DFT results

compound & symmetry & system & method & remark & result \\
\hline
β-Si$_3$N$_4$(0001) with surface densities of 6.0 NH$_2$/nm² and 6.0 NH/nm² & - & etch step (*N)SiF3 + H2O(g) + H2O(g) → *NH + H2O(g) + SiF3(OH)(g) (H2O breaking the last Si-N back bond, with a second H2O as the proton's relay; once the site has reacted with 2 HF; the site also has a dative bond), lateral cell area of 1.50 nm² & transition-state theory on rev-vdW-DF2//r²SCAN+rVV10 & r2SCAN+rVV10 missed its lab check on barriers; a higher saddle may lie on the way; other bonds change too; the reference surface relaxed to a lower form & log10 of the kinetic constant in s⁻¹ for the adsorbed molecule passing over the barrier at 25 °C -3.8; log10 of the kinetic constant in s⁻¹ for the adsorbed molecule passing over the barrier at 250 °C 2.1; log10 of the kinetic constant in s⁻¹ for the adsorbed molecule passing over the barrier at 600 °C 5.2 \\
Hf(NH$_3$)Br$_4$* → Hf(NH$_3$)Br$_3$* + Br* on Hf/N-terminated HfN(100) & - & - & optB88-vdW//rev-vdW-DF2 & this method puts whole depositions too far uphill; the program warned about an electronic state & ΔE of reaction with adsorbates at infinite separation 0.56 eV \\
amorphous InZnO_x (In/Zn = 1/5) & - & Zn atom (bonded to 4 O; to 5 O without the defect; 3.95 Å from the defect) at an O vacancy (charge +2; the missing O was bonded to 2 In and 2 Zn; nearest metals In at 1.8 Å, Zn at 2.2 Å, Zn at 2.5 Å, In at 2.9 Å and Zn at 3.2 Å) & HSE06 on r²SCAN geometries & such values missed their lab check; a learned potential made the glass & electric quadrupole interaction constant C_Q(⁶⁷Zn) 23.0 MHz \\
SiO$_2$(101) (α-cristobalite, single SiOH: 4.9 nm⁻²) & - & Se atom (in Cl2HHfSe; bonded to H and Hf; accepting an H bond from O) of the adsorbed product of the step O-HfCl3* + H2Se → O-HfCl2(SeH)* + HCl (earlier: HfCl4 binds at O-H and loses Cl as HCl), adsorbed at a surface density of 0.61 × 10¹⁴ per cm² & r²SCAN ΔSCF on r²SCAN+rVV10 geometries & not checked against measurements; the product may have lower forms & Se 3d5/2 binding energy shift relative to Se bonded to 2 H in gas-phase H$_2$Se -2.10 eV; initial-state Se 3d5/2 chemical shift referenced to Se bonded to 2 H atoms in the free H$_2$Se molecule -0.40 eV; Se 3d5/2 final-state shift (screening part only) vs. Se bonded to 2 H in H$_2$Se(g) -1.70 eV \\
second transition state in the aqueous cleavage of the Ge-N bond of Ge(OH)3-NHGeH3 (a cluster model of germanium oxynitride) by HF & - & 3 further explicit waters, etchant at 1 mol/L, associative path; at this point: Ge-N breaks & ωB97M-V/SMD//B3LYP-D4 & - & Wiberg bond index of the Ge–N bond to the leaving group 0.07; intrinsic atomic orbital (IAO) charge on the Ge center 1.81 e; partial charge on the leaving nitrogen from intrinsic atomic orbital analysis -0.95 e \\
reaction CuO(cod)* → Cu(cod)* + O* on Cu(111) & - & cod: 1,5-cyclooctadiene & optB88-vdW//rev-vdW-DF2 & this method puts whole depositions too far uphill & ΔE of reaction with adsorbates at infinite separation 0.15 eV \\
Si & - & S$_\text{Si}$–F$_\text{i}$, charge +1, C1 symmetry, atom: the defect's F, with 1 Si as neighbours & r²SCAN & - & largest wavenumber from the one-atom partial Hessian (rest of the lattice frozen) 676 cm^-1; Einstein wavenumber along the intermediate principal axis (all other atoms fixed) 120 cm^-1; ν̃_E (softest axis, all other atoms fixed) 102 cm^-1 \\
amorphous TiO$_2$ with 4.1 OH per 100 Å² of surface & - & reaction [C4H9S]* + TiCl4 → Cl* + [C4H9S]TiCl3 at a full inhibitor layer of butanethiol (bound by BuSH + OH* → C4H9S* + H2O; 2.7 per nm²), lateral cell area: 1.46 nm² & HSE06-D3(BJ)//r²SCAN+rVV10 & not checked against measurements; one patch of a glass that a learned potential made & ΔE$_r$ for non-interacting reactants going to non-interacting products 0.39 eV \\
H$_2$O$_2$ oxidation of the Ge–Ge linkage of Ge(GeH$_3$)$_2$(OH)-GeH$_3$ (a molecular model of germanium) in water & - & microsolvated by 3 additional waters, 1 mol/L etchant, concerted oxidation & ωB97M-V/C-PCM//B3LYP-D4 & this method missed its lab check; probably too high, as this functional overestimates saddles with a long O-O bond & Gibbs energy of the transition state relative to the separated reactants (2 Ge-O bonds form, Ge-Ge breaks, O-O breaks and 2 H transfers, 25 °C) 157.2 kJ/mol \\
gas-phase dissociative electron attachment e⁻ + GeMe2(NH2) → GeMe(NH2) + CH3⁻ & - & - & B2GP-PLYP-D3(BJ)//ωB97X-D3(BJ) & not checked against measurements & reaction threshold energy from thermochemistry at 0 K 1.51 eV \\
C atom adsorbed on the Si-terminated CoSi$_2$(111) surface & - & - & optB88-vdW//rev-vdW-DF2 & the same calculation in rev-vdW-DF2 missed its lab check; the surface itself rearranges & reaction energy of formation from gaseous CH$_4$ and gaseous H$_2$ 2.82 eV \\
single Cu adatom at a close-packed step of fcc Co(100) & - & - & transition-state theory on RPBE & the same calculation in r2SCAN+rVV10 missed its lab check on barriers & hopping rate per path for step descent at 25 °C 180 s⁻¹; hopping rate per path for step descent at 100 °C 20000 s⁻¹; hopping rate per path for step descent at 250 °C 4.4e+06 s⁻¹; hopping rate per path for step descent at 400 °C 8.6e+07 s⁻¹ \\
the reaction Ru(C2H5)Cp(CO)2* → RuCp(CO)2* + C2H5* on Ru(10-11) & - & - & optB88-vdW//rev-vdW-DF2 & this method puts whole depositions too far uphill & ΔE of reaction with adsorbates at infinite separation -1.33 eV \\
pseudomorphic nickel on silver (100) & - & 2 ML film & r²SCAN+rVV10 & - & E$_{vac}$ − E$_F$ 4.67 eV; shortest distance between the first layer and substrate Ag atoms 2.69 Å; average Bader charge of the first-layer atoms -0.01 e; unsigned Hirshfeld spin moment per atom in the outermost layer 0.90 Bohr magnetons; d-band center (ε$_d$) of the topmost layer relative to E$_F$ -1.57 eV \\
one Pt atom on free-standing pristine monolayer h-BN & - & - & RPBE on r²SCAN+rVV10 geometries & not checked against measurements & penetration barrier through the sheet from the landing site 5.25 eV \\
SiH$_2$F on Ni/Si-terminated NiSi(111) & - & - & optB88-vdW//rev-vdW-DF2 & the same calculation in rev-vdW-DF2 missed its lab check & E$_{form}$ (ref. HF(g), SiH$_4$(g), H$_2$(g)) -2.05 eV \\
oxygen adatom on a clean aluminum (111) surface & - & adsorbate surface density 0.91 × 10¹⁸ m⁻² & RPBE & the same calculation in r2SCAN+rVV10 missed its lab check & adsorption energy, defined as E(adsorbate/surface) − E(surface) − E(free adsorbate) -6.95 eV; adsorption energy per half O$_2$ molecule consumed, free O$_2$ as reference -4.04 eV \\
gaseous Fe(CO)3(NMe3)⁺ & - & quartet, cation of: tricarbonyl(trimethylamine)iron & ωB97X-D3(BJ) & a ground state's spin is unsure & E$_{ZPE}$ 3.984 eV \\
reaction of the HfO$_2$ model cluster Hf(OH)$_3$-OHf(OH)$_3$ with two molecules of HF in water that breaks the Hf–O bond & - & route starting with metal binding of the new group, in 1 M pre-associated etchant with 3 extra explicit solvent waters & ωB97M-V/SMD//B3LYP-D4 & this method missed its lab check; includes the metal's uptake of water; the metal may hold too few waters; forms with a further bridge, which can be much lower, were left out & electronic energy ΔE of the prereaction complex referenced to the free reactants -184.9 kJ/mol; ΔE$_{el}$(separated reactants → TS1, Hf–F formation + H transfer) -173.3 kJ/mol; electronic energy of intermediate I1 (bond retained, non-aqua ligand newly attached to the metal) measured from the separated-reactant limit -251.7 kJ/mol; electronic energy of the second transition state relative to the separated reactants (Hf-F forms and 2 H transfers) -199.1 kJ/mol; relative electronic energy of intermediate 2 with the bond uncleaved and a new ligand other than water at the metal center (separated reactants = 0) -299.4 kJ/mol; electronic energy change from the separate reactants to transition state 3 (2 hydrogen transfers) -231.4 kJ/mol \\
Ir(CH$_2$CHCH)(CO)$_3$(ads) → Ir(CO)$_3$(ads) + CH$_2$CHCH(ads) on Ir(111) & - & - & RPBE//rev-vdW-DF2 & - & activation barrier relative to the adsorbed reactant 0.00 eV \\
isolated neutral C–Xe atom pair & - & lowest electronic state identified & scalar-relativistic r²SCAN & - & highest occupied molecular orbital energy at a separation of 1.6 Å -4.94 eV; highest occupied molecular orbital energy at a separation of 1.8 Å -5.04 eV; highest occupied molecular orbital energy at a separation of 2 Å -5.19 eV; highest occupied molecular orbital energy at a separation of 2.2 Å -5.38 eV; highest occupied molecular orbital energy at a separation of 2.4 Å -5.57 eV \\
the reaction BF* + H* → HF* + B* on Mo(110) & - & - & RPBE//rev-vdW-DF2 & only an estimate, as no saddle converged & activation energy relative to the separately adsorbed reactants 2.55 eV \\
Ge vacancy (V_Ge) near the interface of a coherent Si$_{0.5}$Ge$_{0.5}$ film on Si(001) & - & depth in Si$_{0.5}$Ge$_{0.5}$ = 3.5 Å relative to interface 1, first-shell neighbours 2×Ge, 2×Si & r²SCAN & one site in one model; a nearby site is lower; a lower state of another sort isn't counted; the same calculation in HSE06 missed its lab check & effective electron correlation energy, U_eff, of the defect in charge state -1 0.10 eV \\
amorphous In-Ga-Zn-O (In:Ga:Zn = 1:1:4) & - & O atom (bonded to 1 In, 1 Ga and 2 Zn at 1.89 to 2.38 Å), defect-free quenched configuration #3 & LAK on r²SCAN geometries & such values missed their lab check; a learned potential made the glass & ¹⁷O C_Q 2.75 MHz \\
Mo$_3$Si & #223 & suspended (110)-oriented film, 0.43 nm in thickness,, 5 atomic planes, both outermost planes Si, [1$\bar{1}$0] transport at 300 K & RPBE on rescaled r²SCAN geometries & not checked against measurements & ballistic conductance per unit width at E − E$_F$ = -0.2 eV 5.81 G₀/nm; ballistic conductance per unit width at E − E$_F$ = -0.1 eV 5.02 G₀/nm; ballistic conductance per unit width at E − E$_F$ = +0.1 eV 3.36 G₀/nm; ballistic conductance per unit width at E − E$_F$ = +0.2 eV 3.94 G₀/nm \\
gas-phase dissociation Ga(allyl)Me⁻ → GaMe + allyl⁻ & - & - & ωB97M-V//ωB97X-D3(BJ) & not checked against measurements & E$_{diss}$ at 0 K 1.55 eV \\
amorphous In-Ga-Zn-O (In:Ga:Zn = 3:2:1) & - & O atom (bonded to 1 In, 1 Ga and 1 Zn at 1.79 to 2.05 Å), defect-free quenched configuration #2 & r²SCAN with semicore states & such values missed their lab check; a learned potential made the glass & ¹⁷O C_Q 5.33 MHz \\
attack of aqueous HF that severs the Zn–O bond of Zn(OH)(H$_2$O)$_2$–OIn(OH)$_2$(H$_2$O) (a molecular model of indium, gallium, zinc or tin oxides such as IGZO or ITO) & - & pathway with the entering group first bound to the metal, at 1 M etchant with 3 more explicit waters & ωB97M-V/C-PCM//B3LYP-D4 & this method missed its lab check; includes the metal's uptake of water; the metal may hold too few waters; forms with a further bridge, which can be much lower, were left out & ΔG of the reactant complex vs. separated reactants (25 °C) -21.9 kJ/mol; first transition-state free energy referenced to the reactants at infinite separation (zinc–fluorine bond formation, 25 °C) -14.7 kJ/mol; ΔG(separated reactants → intermediate) at 25 °C, with the bond still intact and a new ligand other than water on the metal -50.1 kJ/mol; Gibbs energy at 25 °C of the second transition state, where the zinc–oxygen bond breaks, referenced to infinitely separated reactants -8.0 kJ/mol; relative Gibbs energy of the post-reaction complex (25 °C, separated reactants as zero) -19.6 kJ/mol \\
tetragonal rutile SnO$_2$ & - & Nb$_\text{Sn}$–V$_\text{Sn}$, charge -3, atom: O with 2 Sn at 1.92 to 1.95 Å, 2.2 Å from the defect & r²SCAN ΔSCF & such values missed their lab check & O 1s core-level shift relative to the perfect crystal -2.59 eV; initial-state term of ΔE$_B$(O 1s) (defective minus perfect crystal) -2.65 eV; screening contribution to the O 1s binding-energy shift with respect to the pristine crystal 0.06 eV \\
clean C54 TiSi$_2$(001) surface & - & surface Ti atom (bonded to 8 Si, and to N of the adsorbate; 0.2 Å above the adsorbate-free surface's top heavy atom; one of 2 alike) beside intact adsorbed SiH2(NEt2)2, adsorbed at a surface density of 0.64 × 10¹⁴ per cm² & PBEsol ΔSCF on r²SCAN+rVV10 geometries & its lab check passed, but had no case like this; the thin slab distorts; the surface is metastable, as it has a lower form; partly dissociated, with a bond stretched by over 18% & Ti 2p3/2 chemical shift referenced to the substrate's own Ti 2p3/2 line 0.72 eV \\
β-Ga$_2$O$_3$ & #12 & F$_\text{O}$–V$_\text{Ga}$, charge -2, on the Ga site with 4 O at 1.84 to 1.87 Å, the Ga site with 4 O at 1.84 to 1.87 Å, the Ga site with 4 O at 1.84 to 1.87 Å and the O site with 3 Ga at 1.84 to 1.94 Å, atom: F with 2 Ga at 1.96 Å and 1 O at 2.55 Å, part of the defect & r²SCAN & - & F Bader charge q (ground state) -0.77 e \\
bixbyite In2O3 & Ia-3 & Pd on In's site, in its lowest form at each charge & DD-r²SCAN & not checked against measurements & trace of the relaxation volume tensor for q = +1, E$_F$ at the VBM -6.4 Å^3; trace of the relaxation volume tensor for q = +1, E$_F$ at the CBM -0.7 Å^3; slope of defect formation energy vs. (001) biaxial tensile strain, charge state +1, Fermi level at VBM 74 meV/%; lowest slope of formation energy vs. tensile strain among defect orientations, uniaxial stress along [110], charge +1, Fermi level at the valence band maximum 18 meV/%; strain coefficient of the formation energy (tension positive) for uniaxial loading along [110] with free lateral relaxation, most positive over orientations, charge +1, Fermi level at E$_V$ 33 meV/% \\